Computed values

formula, case, functional, remark, result
otherwise H-covered Si(001)-2×1 with rebonded SB steps, "reaction SiH3Cl(g) → SiH3* + Cl* (dissociative adsorption) at the two atoms of the upper terrace's last dimer (bare Si and bare Si), 4.73 nm² cell", HSE06-D3(BJ)//r2SCAN+rVV10, not checked against measurements, adsorption energy before reaction (negative if bound) -0.40 eV; reaction energy (from the separated reactants to the product) -2.45 eV
α-quartz SiO2, "C-C pair (C_O–C_Si), charge -1, spin 1/2, about C1 symmetry, nucleus: C with 1 C at 1.50 Å and 2 Si at 1.85 to 2.08 Å, part of the defect and with the most spin", PBEsol on HSE06 geometries, this charge is never the stable one, isotropic ¹³C hyperfine coupling a 78.9 MHz; axial ¹³C hyperfine coupling b (A∥ = a + 2b) 68.1 MHz; net spin on the atom (in its Voronoi cell) 0.780 electrons
elementary step CH3CH* + O* → CH3C* + OH* on Ru(0001), -, harmonic transition-state theory on optB88-vdW//rev-vdW-DF2, the same calculation in rev-vdW-DF2 missed its lab check on barriers, "log10 of the forward rate constant in s⁻¹ (200 °C, per site at unit coverages) -2.7; log10 of the forward rate constant in s⁻¹ (300 °C, per site at unit coverages) 0.1; log10 of the forward rate constant in s⁻¹ (400 °C, per site at unit coverages) 2.1; log10 of the backward rate constant in s⁻¹ (300 °C, per site at unit coverages) -0.7"
amorphous InGaZnO4 with a low mass density of 5.53 g cm⁻³, "In atom (with a share of the trapped electrons; neighbours O at 2.11, 2.12 and 2.13 Å; nearest metal In at 2.68 Å; 2.64 Å from the defect) at an O vacancy holding one H (charge -1; as H on metal; the missing O was bonded to 1 In, 1 Ga and 1 Zn; nearest metals Ga at 1.8 Å, Zn at 1.9 Å, In at 2.6 Å, Ga at 2.8 Å and Ga at 3.4 Å)", LAK ΔSCF on r2SCAN geometries, "not checked against measurements; a learned potential made the glass; metals trap two of the electrons, and in HSE06 such forms are almost never as stable as charge +1; without the cell's charged background, about 0.2 eV higher per unit of positive charge", core-level In 3d binding-energy shift (relative to its element's mean in the defect-free film) 0.03 eV
m-HfO2, "O vacancy (V_O), 4-fold Hf-coordinated O site, mean distance 2.20 Å, total magnetic moment 1 μB for q = +1 and 0 μB for q = 0, metastable configuration for q = +1", r2SCAN, -, mass-weighted displacement ΔQ between the charge states (+1/0) 2.87 amu^½ Å; largest displacement of an atom between the charge states (+1/0) 0.10 Å
the reaction SiH2Cl2* → SiHCl2* + H* on Si-terminated CoSi2(111) precovered with 5.4 SiCl per nm², 1.12 nm² cell, optB88-vdW//rev-vdW-DF2, the same calculation in rev-vdW-DF2 missed its lab check on clean surfaces' barriers, activation barrier from the adsorbed reactant 0.87 eV; reverse activation barrier from the separately adsorbed products 1.04 eV; energy of the transition state relative to the gas-phase reactant 0.20 eV
"monoclinic ZrO2 (P21/c) alloyed with Mg and Nb at 3.12% and 6.25% of the metal sites, respectively", "zero external stress, random alloy modelled by one Zr29Nb2MgO64 SQS", PBEsol, not checked against measurements, shortest edge of the pseudocubic cell 5.112 Å; middle edge of the pseudocubic cell 5.195 Å; longest edge of the pseudocubic cell 5.286 Å
bare Mo(110), "reaction [C5H4N]* + Hf(NMe2)4 → NMe2* + [C5H4N]Hf(NMe2)3* (Hf(NMe2)4 = tetrakis(dimethylamido)hafnium) at a full inhibitor layer of pyridine (bound by pyridine → C5H4N* + ½ H2; 4.6 per nm²), less one molecule per cell,, 1.54 nm² cell", optB88-vdW//r2SCAN+rVV10, "not checked against measurements; from a constrained structure, not a true saddle", transition-state energy (relative to the separated reactants) 0.78 eV; activation barrier (from the adsorbed state) 1.58 eV
bare rutile SnO2(110), "ordered monolayer of the thiol C18H38S (R-SH → RS* + H*, R = octadecyl, H* on a surface anion), grafting density 2.33 molecules/nm², 1 per simulation cell", r2SCAN+rVV10 on rev-vdW-DF2 geometries, this kind of calculation missed its lab check; sensitive to the slab's thickness; such changes were mostly too negative, "change in work function on coating (the step in the vacuum level, with no band bending) -1.08 eV"
isolated Ru adatom at the A-type step (square microfacet) of Ir(111), -, transition-state theory on RPBE with r2SCAN+rVV10's prefactor, the same calculation in r2SCAN+rVV10 missed its lab check on barriers; functionals disagree on its spin, rate per path of hopping along the step's foot (25 °C) 1.8e-05 s⁻¹; rate per path of hopping along the step's foot (100 °C) 0.060 s⁻¹; rate per path of hopping along the step's foot (250 °C) 630 s⁻¹; rate per path of hopping along the step's foot (400 °C) 110000 s⁻¹
"amorphous Si3N4 film surface with NH2 and NH site densities of 4.3 and 4.3 nm⁻², respectively", "inhibitor layer of 1,2-ethanedithiol (bound by ethanedithiol + NH2* → C2H5S2* + NH3), simulation cell cross-section 1.16 nm²", HSE06-D3(BJ)//r2SCAN+rVV10, r2SCAN+rVV10 missed its lab check on layers' densities and losses; one patch of a glass that a learned potential made; the slab has a lower form; this layer may not form, reaction energy per added molecule (from 0 to 0.9 per nm²) -0.73 eV; reaction energy per added molecule (from 0.9 to 1.7 per nm²) -0.50 eV; reaction energy per added molecule (from 1.7 to 2.6 per nm²) -0.56 eV; reaction energy per added molecule (from 2.6 to 3.4 per nm²) -0.14 eV; reaction energy per added molecule (from 3.4 to 4.3 per nm²) 0.11 eV
gas-phase dissociation SnCl3(OPh)⁻ → SnCl3⁻ + OPh, -, ωB97M-V//ωB97X-D3(BJ), not checked against measurements, dissociation energy at 0 K 0.68 eV